Relaxed structures from a DFT study of Si on P's site at the P core of the 30° Shockley partial in AlP (F-43m)

They can include metastable forms and reference structures, such as a clean host or a free molecule. Learned potentials proposed many of the starting structures, and made any amorphous part.

The defect in the dipole's cell (Al288P287Si, charge -1), relaxed in r2SCAN:
576
Lattice="20.7067 -18.9869 0.9243 19.6401 18.9869 -0.847 0 0 15.4947" pbc="T T T"
P 12.065 9.081 -0.362
Al 27.743 9.868 -0.307
P 16.604 5.923 -0.199
P 23.322 5.912 -0.172
Al 18.843 6.704 -0.168
Al 25.552 6.698 -0.226
P 18.817 9.074 -0.182
P 25.52 9.066 -0.23
Al 14.317 9.864 -0.246
Al 21.054 9.858 -0.178
P 14.345 12.24 -0.223
Al 16.594 13.029 -0.15
Al 23.285 13.015 -0.174
Al 23.392 3.543 -0.115
P 21.054 12.228 -0.144
P 16.66 15.401 -0.064
P 23.305 15.382 -0.101
Al 14.692 0.403 0.036
Al 21.279 0.386 0.028
Al 18.91 16.208 -0.043
P 12.533 -0.445 0.125
Al 25.948 -2.76 0.217
Al 12.551 -2.818 0.268
P 28.295 -6.703 0.37
Al 10.361 -6.088 0.441
P 10.397 -3.768 0.44
P 30.561 -3.471 0.36
Al 30.54 -5.866 0.458
P 8.101 -6.766 0.568
Al 5.881 -2.802 0.675
Al 32.831 -2.721 0.792
P 5.933 -0.437 0.801
Al 3.788 0.432 0.92
P 39.808 -0.405 1.025
Al 37.59 0.395 1.087
P 4.08 2.786 1.147
P 33.003 -0.365 1.176
Al 6.38 3.544 1.242
P 6.411 5.94 1.309
Al 33.314 3.614 1.415
P 33.352 5.978 1.454
Al 8.676 6.677 1.511
P 9.257 -0.615 1.586
P 11.065 2.723 1.608
P 31.087 2.92 1.57
Al 28.885 6.758 1.597
P 28.87 9.116 1.614
Al 10.939 9.9 1.554
Al 13.284 3.545 1.716
P 13.222 5.921 1.65
P 26.674 5.924 1.705
Al 15.465 6.707 1.725
P 15.452 9.081 1.702
Al 24.405 9.854 1.715
P 24.397 12.221 1.746
P 29.004 -0.419 1.85
P 17.801 2.761 1.826
P 24.513 2.756 1.826
Al 20.035 3.546 1.836
Al 26.734 3.551 1.76
P 19.968 5.915 1.776
Al 22.202 6.7 1.765
P 22.172 9.069 1.755
Al 17.695 9.865 1.753
P 17.71 12.238 1.788
Al 19.95 13.029 1.803
Al 24.647 0.387 1.935
P 20.003 15.401 1.886
Al 22.241 16.208 1.864
P 15.72 -0.397 2.028
P 22.422 -0.406 1.967
Al 11.343 0.392 1.972
Al 17.941 0.395 1.981
P 18.091 -16.216 2.127
Al 20.326 -15.419 2.091
P 20.327 -3.56 2.103
Al 15.847 -2.766 2.132
Al 22.562 -2.773 2.107
P 20.393 -13.044 2.166
Al 22.639 -12.26 2.178
Al 15.94 -12.237 2.224
P 15.943 -9.868 2.248
P 22.657 -9.883 2.202
Al 18.175 -9.086 2.204
Al 24.903 -9.095 2.246
P 18.151 -6.715 2.187
P 24.892 -6.72 2.216
Al 20.387 -5.93 2.171
P 13.631 -3.571 2.228
P 27.095 -3.557 2.192
Al 29.337 -2.733 2.228
Al 31.063 0.644 2.17
Al 13.674 -5.942 2.267
Al 27.138 -5.928 2.284
Al 9.225 -2.902 2.289
P 29.409 -9.911 2.382
Al 11.47 -9.11 2.376
P 11.455 -6.75 2.406
P 31.668 -6.695 2.424
Al 6.982 -5.977 2.516
Al 33.928 -5.936 2.628
P 6.996 -3.618 2.569
Al 7.238 0.395 2.614
P 33.983 -3.563 2.712
Al 36.252 -2.78 2.804
P 2.751 -0.405 2.868
Al 0.542 0.405 2.923
P 36.465 -0.413 3.001
Al 34.245 0.364 3.099
Si 7.574 2.713 3.168
P 34.391 2.757 3.317
Al 32.24 6.745 3.411
Al 9.846 3.467 3.492
Al 30.033 3.678 3.542
P 9.847 5.878 3.468
P 29.994 6.029 3.529
P 12.076 9.096 3.511
Al 12.069 6.709 3.565
Al 25.556 6.71 3.645
P 25.527 9.079 3.643
Al 14.322 9.877 3.628
Al 27.753 9.883 3.563
P 14.414 2.758 3.702
P 27.855 2.758 3.687
Al 16.658 3.544 3.746
P 16.598 5.915 3.677
P 23.327 5.917 3.7
Al 18.839 6.701 3.707
P 18.818 9.072 3.692
Al 21.055 9.86 3.696
P 21.064 12.232 3.729
P 14.342 12.254 3.653
Al 16.59 13.033 3.727
Al 23.298 13.024 3.698
Al 27.963 0.37 3.821
P 21.165 2.756 3.781
Al 23.391 3.547 3.755
P 16.645 15.405 3.818
P 23.348 15.394 3.773
Al 18.893 16.207 3.834
P 19.086 -0.404 3.911
P 25.739 -0.407 3.902
Al 14.531 0.398 3.931
Al 21.302 0.389 3.893
P 21.433 -16.209 4.021
Al 23.693 -15.426 4.032
Al 19.202 -2.771 4.032
P 12.273 -0.405 4.041
Al 16.973 -15.424 4.077
P 17.04 -13.046 4.146
P 23.757 -13.047 4.115
Al 19.276 -12.255 4.11
P 19.291 -9.879 4.138
Al 21.531 -9.093 4.135
P 21.512 -6.719 4.116
Al 17.032 -5.932 4.126
Al 23.755 -5.934 4.14
P 16.978 -3.563 4.063
P 23.698 -3.563 4.065
Al 12.486 -2.768 4.148
Al 25.939 -2.767 4.098
Al 26.014 -12.264 4.177
P 26.035 -9.879 4.194
Al 14.828 -9.091 4.196
P 14.806 -6.725 4.187
P 28.299 -6.699 4.243
P 30.574 -3.46 4.23
P 12.603 -9.886 4.282
Al 28.287 -9.09 4.295
Al 10.306 -5.917 4.326
Al 30.545 -5.861 4.33
P 10.255 -3.513 4.333
P 8.095 -6.74 4.441
Al 5.946 -2.797 4.559
P 6.204 -0.443 4.641
Al 32.866 -2.749 4.654
Al 3.963 0.398 4.774
Al 31.125 0.644 4.762
P 39.748 -0.405 4.909
Al 37.534 0.398 4.976
P 4.097 2.766 5.05
P 33.193 -0.427 5.069
Al 6.38 3.544 5.087
P 6.421 5.934 5.207
Al 33.337 3.62 5.279
P 33.361 5.982 5.33
Al 8.684 6.682 5.36
Al 10.94 9.902 5.424
P 11.023 2.699 5.529
P 31.128 2.901 5.455
P 13.212 5.907 5.528
Al 28.88 6.766 5.479
P 28.868 9.123 5.489
Al 13.26 3.527 5.621
Al 26.725 3.554 5.61
P 19.97 5.915 5.649
P 26.671 5.928 5.575
Al 15.457 6.7 5.6
Al 22.204 6.699 5.638
P 15.449 9.075 5.574
P 22.171 9.068 5.629
Al 17.693 9.862 5.626
Al 24.404 9.851 5.59
P 24.393 12.217 5.625
P 17.807 2.761 5.698
P 24.505 2.757 5.696
Al 20.039 3.546 5.709
P 17.711 12.234 5.658
Al 19.951 13.028 5.673
Al 22.242 16.211 5.722
P 15.737 -0.404 5.837
P 29.182 -0.355 5.753
Al 17.953 0.394 5.823
Al 24.619 0.387 5.82
P 20.005 15.401 5.751
P 22.402 -0.409 5.851
P 18.076 -16.214 6.001
Al 20.315 -15.417 5.964
P 20.389 -13.043 6.04
Al 22.634 -12.253 6.048
Al 20.386 -5.931 6.047
P 20.324 -3.561 5.983
Al 15.849 -2.771 5.987
Al 22.558 -2.775 5.983
Al 15.946 -12.234 6.097
P 15.944 -9.866 6.127
P 22.658 -9.876 6.075
Al 18.177 -9.085 6.08
Al 24.905 -9.089 6.119
P 18.151 -6.714 6.066
P 24.9 -6.711 6.09
Al 13.678 -5.947 6.122
P 13.634 -3.579 6.058
P 27.12 -3.537 6.062
Al 29.366 -2.697 6.101
Al 11.238 0.39 6.063
Al 11.469 -9.113 6.216
P 11.457 -6.754 6.21
Al 27.148 -5.914 6.157
P 29.411 -9.908 6.254
P 31.666 -6.693 6.299
Al 6.98 -5.994 6.404
Al 9.193 -2.885 6.397
Al 33.925 -5.933 6.511
P 6.978 -3.639 6.484
P 33.971 -3.56 6.61
Al 36.239 -2.773 6.689
P 2.764 -0.4 6.675
Al 7.109 0.43 6.691
Al 0.551 0.405 6.755
P 36.426 -0.403 6.915
Al 34.207 0.415 7.035
P 9.201 -0.575 7.073
P 7.497 2.758 7.072
P 34.394 2.787 7.202
P 9.81 5.87 7.341
Al 32.234 6.755 7.282
Al 9.794 3.476 7.368
Al 30.009 3.633 7.391
P 29.999 5.996 7.393
Al 12.057 6.693 7.436
P 12.065 9.083 7.384
Al 27.744 9.868 7.441
Al 25.553 6.698 7.521
P 25.521 9.067 7.518
Al 14.317 9.865 7.5
P 14.345 12.241 7.524
Al 27.987 0.416 7.638
P 14.446 2.76 7.579
P 27.824 2.78 7.551
Al 23.392 3.543 7.632
Al 16.676 3.557 7.62
P 16.604 5.925 7.55
P 23.323 5.913 7.576
Al 18.844 6.705 7.58
P 18.818 9.075 7.566
Al 21.055 9.86 7.57
P 21.056 12.23 7.604
Al 16.594 13.029 7.598
Al 23.288 13.019 7.573
P 23.309 15.388 7.647
P 25.767 -0.398 7.75
P 21.163 2.754 7.658
P 16.658 15.401 7.685
Al 18.908 16.207 7.706
P 19.052 -0.401 7.791
Al 14.693 0.404 7.786
Al 21.28 0.386 7.774
P 21.421 -16.21 7.893
Al 23.672 -15.419 7.894
P 16.96 -3.557 7.938
P 23.706 -3.558 7.935
Al 19.189 -2.769 7.906
P 12.532 -0.443 7.872
Al 16.981 -15.418 7.958
P 17.043 -13.041 8.022
P 23.752 -13.042 7.984
Al 19.277 -12.252 7.985
Al 26.006 -12.255 8.048
P 19.294 -9.877 8.012
Al 21.533 -9.091 8.009
P 21.517 -6.717 7.989
Al 17.022 -5.928 8
Al 23.758 -5.929 8.012
Al 12.555 -2.816 8.016
Al 25.948 -2.76 7.964
P 26.031 -9.874 8.072
Al 14.817 -9.086 8.07
P 14.791 -6.716 8.063
P 28.295 -6.702 8.118
P 30.561 -3.471 8.108
P 12.584 -9.863 8.154
Al 28.285 -9.092 8.167
Al 10.36 -6.077 8.191
Al 30.54 -5.866 8.205
P 10.395 -3.751 8.191
P 8.103 -6.766 8.318
Al 5.883 -2.789 8.425
Al 32.831 -2.721 8.54
P 5.934 -0.409 8.552
Al 3.776 0.429 8.667
P 39.804 -0.406 8.775
Al 37.586 0.395 8.836
P 33.003 -0.365 8.923
P 4.083 2.785 8.912
Al 6.366 3.551 8.983
P 6.415 5.928 9.078
Al 33.313 3.614 9.161
P 33.352 5.977 9.2
Al 8.678 6.683 9.248
P 31.086 2.92 9.317
Al 28.886 6.757 9.344
Al 10.939 9.897 9.3
P 9.25 -0.589 9.351
P 11.03 2.717 9.363
P 13.215 5.918 9.397
P 15.448 9.078 9.449
P 28.872 9.115 9.361
Al 13.268 3.545 9.474
Al 26.735 3.551 9.507
P 19.969 5.916 9.524
P 26.675 5.924 9.452
Al 15.462 6.704 9.474
Al 22.203 6.701 9.513
P 22.173 9.071 9.503
Al 17.693 9.864 9.501
Al 24.405 9.856 9.463
P 17.709 12.237 9.535
P 24.398 12.224 9.493
P 29.004 -0.419 9.597
P 17.804 2.76 9.577
P 24.514 2.756 9.573
Al 20.037 3.546 9.585
Al 19.95 13.029 9.551
P 20.002 15.401 9.634
Al 22.24 16.207 9.611
P 22.423 -0.406 9.714
Al 11.356 0.388 9.726
Al 17.943 0.394 9.729
Al 24.647 0.387 9.682
Al 20.316 -15.417 9.841
P 20.327 -3.56 9.849
P 15.723 -0.399 9.776
P 18.083 -16.216 9.877
P 20.389 -13.042 9.915
Al 22.632 -12.255 9.923
P 18.152 -6.715 9.933
Al 20.386 -5.929 9.917
P 27.095 -3.557 9.939
Al 15.851 -2.768 9.879
Al 22.562 -2.772 9.853
Al 31.063 0.644 9.917
Al 15.939 -12.237 9.97
P 15.942 -9.869 9.994
P 22.654 -9.879 9.951
Al 18.175 -9.085 9.95
Al 24.898 -9.089 9.995
P 24.89 -6.716 9.965
Al 13.676 -5.944 10.013
Al 27.137 -5.927 10.032
P 13.634 -3.573 9.974
Al 9.224 -2.894 10.042
Al 29.336 -2.733 9.976
P 29.407 -9.91 10.13
Al 11.471 -9.111 10.121
P 11.457 -6.75 10.15
P 31.667 -6.697 10.173
Al 6.984 -5.978 10.263
P 6.998 -3.614 10.312
Al 33.927 -5.938 10.375
Al 7.237 0.401 10.365
P 33.981 -3.565 10.46
Al 36.25 -2.782 10.552
P 2.748 -0.405 10.616
Al 0.536 0.404 10.672
P 36.462 -0.414 10.75
Al 34.242 0.364 10.848
P 7.543 2.718 10.898
P 34.387 2.756 11.065
Al 9.824 3.457 11.239
P 9.817 5.855 11.215
Al 32.24 6.744 11.157
Al 30.033 3.678 11.289
P 29.994 6.028 11.276
Al 12.06 6.688 11.314
P 12.064 9.078 11.26
Al 27.753 9.881 11.31
P 14.408 2.754 11.449
P 27.855 2.758 11.434
P 16.595 5.914 11.425
P 23.328 5.917 11.447
Al 25.557 6.71 11.392
P 18.818 9.073 11.439
P 25.527 9.079 11.389
Al 14.314 9.867 11.376
Al 21.056 9.863 11.444
P 14.337 12.245 11.4
Al 23.303 13.03 11.446
P 21.169 2.756 11.528
Al 16.656 3.543 11.494
Al 23.393 3.547 11.502
Al 18.838 6.701 11.455
P 21.067 12.236 11.477
Al 16.587 13.029 11.474
P 23.358 15.406 11.518
P 25.739 -0.406 11.65
Al 21.304 0.388 11.64
Al 27.963 0.37 11.568
P 16.643 15.401 11.565
Al 18.891 16.204 11.582
P 19.088 -0.405 11.658
Al 14.536 0.393 11.679
P 21.427 -16.209 11.769
Al 16.967 -15.423 11.826
Al 23.678 -15.415 11.779
P 16.98 -3.565 11.811
P 23.697 -3.56 11.812
Al 19.204 -2.772 11.779
Al 25.939 -2.766 11.845
P 12.279 -0.41 11.79
P 17.037 -13.045 11.894
P 23.749 -13.04 11.863
Al 19.271 -12.252 11.858
Al 26.002 -12.255 11.928
P 19.287 -9.877 11.886
P 26.032 -9.874 11.942
Al 14.828 -9.093 11.943
Al 21.527 -9.09 11.883
P 14.807 -6.727 11.934
P 21.51 -6.717 11.863
Al 17.033 -5.933 11.873
Al 23.752 -5.929 11.887
Al 12.491 -2.775 11.895
P 12.604 -9.888 12.027
Al 28.285 -9.09 12.044
P 28.298 -6.699 11.991
P 30.573 -3.461 11.977
Al 10.308 -5.922 12.07
Al 30.544 -5.863 12.078
P 10.259 -3.518 12.077
P 8.097 -6.741 12.186
Al 5.959 -2.788 12.295
Al 32.865 -2.751 12.402
P 6.226 -0.416 12.384
Al 3.962 0.396 12.517
Al 31.125 0.644 12.51
P 39.745 -0.407 12.657
Al 37.531 0.397 12.724
P 33.192 -0.428 12.817
P 4.116 2.766 12.773
Al 6.386 3.538 12.829
P 6.424 5.92 12.936
Al 33.336 3.62 13.028
P 33.36 5.982 13.078
Al 8.682 6.68 13.122
P 31.127 2.901 13.204
Al 28.881 6.765 13.227
P 28.868 9.122 13.236
Al 10.939 9.897 13.174
P 10.983 2.685 13.268
P 13.202 5.898 13.276
P 26.671 5.927 13.322
Al 15.453 6.694 13.347
P 15.445 9.07 13.321
Al 24.403 9.85 13.337
P 17.81 2.759 13.441
P 24.505 2.757 13.444
Al 13.242 3.519 13.358
Al 26.725 3.554 13.358
P 19.97 5.914 13.396
Al 22.204 6.699 13.384
P 22.171 9.068 13.376
Al 17.69 9.859 13.373
P 17.71 12.232 13.405
P 24.393 12.216 13.372
Al 19.951 13.028 13.42
P 29.182 -0.355 13.501
Al 20.042 3.545 13.454
P 20.007 15.4 13.497
Al 22.244 16.212 13.47
P 15.74 -0.407 13.585
P 22.402 -0.408 13.599
Al 17.955 0.393 13.57
Al 24.619 0.387 13.568
P 18.071 -16.215 13.747
Al 20.308 -15.415 13.711
P 20.324 -3.561 13.731
Al 15.85 -2.774 13.734
Al 22.557 -2.774 13.732
P 20.385 -13.04 13.787
Al 15.944 -12.234 13.846
Al 22.628 -12.247 13.798
P 22.654 -9.872 13.822
Al 18.175 -9.084 13.829
P 18.15 -6.714 13.815
P 24.898 -6.705 13.835
Al 20.385 -5.93 13.796
P 13.635 -3.582 13.806
P 27.119 -3.536 13.81
Al 29.365 -2.697 13.848
Al 11.234 0.372 13.811
P 15.944 -9.865 13.876
Al 24.9 -9.081 13.865
Al 13.679 -5.95 13.87
Al 27.147 -5.913 13.905
P 29.408 -9.913 14.002
Al 11.47 -9.118 13.962
P 11.459 -6.76 13.954
P 31.665 -6.697 14.047
Al 6.979 -5.995 14.147
Al 9.198 -2.901 14.14
P 6.977 -3.64 14.223
Al 33.923 -5.936 14.259
P 33.971 -3.563 14.357
Al 36.238 -2.775 14.437
P 2.77 -0.398 14.42
Al 0.555 0.405 14.499
Al 7.121 0.419 14.461
P 36.426 -0.405 14.662
P 9.21 -0.599 14.812
Al 34.207 0.415 14.783
P 7.497 2.753 14.77
P 34.394 2.787 14.95
Al 32.234 6.755 15.03
Al 9.79 3.47 15.14
Al 30.009 3.633 15.14
P 9.808 5.865 15.094
P 29.999 5.997 15.141
Al 12.055 6.69 15.19
P 14.448 2.758 15.309
P 27.824 2.78 15.299
Al 27.986 0.416 15.386
P 21.163 2.754 15.405
Al 16.676 3.556 15.359
P 19.052 -0.401 15.54
P 25.767 -0.398 15.497
P 21.429 -16.209 15.627
Al 23.681 -15.418 15.64
Al 16.981 -15.417 15.707
P 23.753 -13.041 15.724
Al 19.277 -12.252 15.735
P 21.517 -6.717 15.737
Al 17.021 -5.927 15.749
P 16.96 -3.557 15.687
P 23.706 -3.558 15.684
Al 19.189 -2.769 15.654
P 17.043 -13.041 15.77
Al 26.007 -12.254 15.794
P 19.294 -9.877 15.761
P 26.031 -9.872 15.806
Al 14.817 -9.086 15.819
Al 21.533 -9.091 15.759
P 14.79 -6.716 15.812
Al 23.758 -5.929 15.761
P 12.583 -9.863 15.903
Al 28.285 -9.093 15.918
